Calculated properties

At the SevenNet-l3i5+D3(BJ) (machine-learned potential) level, InSiTe3 in P-31m (+0.5% biaxial strain in the (0001) plane) shows a strain energy of 0.348 meV atom⁻¹ and a half-trace of the in-plane stress tensor (compression negative) of 0.359 GPa.